Calculated properties

Task: estimate the r²SCAN with HSE06 band edges result for a silicon-for-phosphorus substitution (Si_P) in Zn₇P₁₀ (Fdd2, #43) (16b site (0.05, 0.37, 0.6), under growth conditions most favorable to the defect).
Answer: formation energy with the Fermi level at midgap 0.93 eV

Task: estimate the r2SCAN result for the (001) surface of PtS (P42/m) (ending in half a plane of Pt over 2 S, from the bulk band edges).
Answer: conduction band minimum below the vacuum level 5.56 eV